TASK run on near-interfacial O_i defect in the a-HfO2/single-layer WS2 heterostructure, 0.1 Å into the monolayer WS2 from interface 1, bonded to 1 S at charge 0, bonded to 1 H + 1 Hf at charge -2 (remark: one site in one model; one charge is only metastable; the same calculation in HSE06 missed its lab check) finished: 0/-1 transition energy above the valence-band top of single-layer WS2 = 1.92 eV